Computed values

Within r2SCAN meta-GGA, Ir5PtAl6 (Cmmm) is found to have an elastic shear modulus of 115 GPa, a Young's modulus E of 298 GPa, a Poisson coefficient of 0.29, a mass density of 13.4 g cm⁻³, a bulk modulus of 240 GPa and an elastic anisotropy (universal index) of 0.71.